{"compound": "an isolated pair of neutral Br and Y atoms", "system": "lowest electronic state found, the interaction energy over the bare nuclei's repulsion", "method": "scalar-relativistic r2SCAN", "remark": "not checked against measurements", "V(r)/[Z₁Z₂e²/(4πε₀r)] at a separation of 2.2 Å": -0.000396}
{"compound": "pair of neutral B and Xe atoms in vacuum", "system": "lowest state found, φ defined by V(r) = (Z_1Z_2e²/4πε_0r)φ(r)", "method": "scalar-relativistic r2SCAN", "remark": "not checked against measurements", "V(r)/[Z₁Z₂e²/(4πε₀r)] at a separation of 1 Å": 0.0173, "V(r)/[Z₁Z₂e²/(4πε₀r)] at a separation of 1.1 Å": 0.0130, "V(r)/[Z₁Z₂e²/(4πε₀r)] at a separation of 1.2 Å": 0.00961, "V(r)/[Z₁Z₂e²/(4πε₀r)] at a separation of 1.3 Å": 0.00699, "V(r)/[Z₁Z₂e²/(4πε₀r)] at a separation of 1.4 Å": 0.00505, "V(r)/[Z₁Z₂e²/(4πε₀r)] at a separation of 1.5 Å": 0.00364}